Simulation summary

| compound | space group | method | mean electronic relative permittivity | long-wavelength refractive index (mean over directions) | birefringence (extraordinary less ordinary index) |
|---|---|---|---|---|---|
| lutetium oxyselenide (Lu<sub>2</sub>O<sub>2</sub>Se) | P-3m1, #164 | DFT-PBEsol | 5.861 | 2.421 | -0.024 |